Computed values

the reaction CH3Br* → CH3* + Br* on Si-terminated hexagonal MoSi2(10-11) by rev-vdW-DF2 → r(C···Br) of the scissile bond in the transition structure 2.37 Å, absolute value of the transition-state imaginary frequency, frozen slab 402 cm^-1, Bader charge on the adsorbate in the transition state (net) -0.19 e, ZPE correction to Ea,fwd -0.05 eV